Computed values

DFT-HSE06 predicts that NaS2F2 (C2/m) has a mean atomic volume of 17.2 Å³/atom.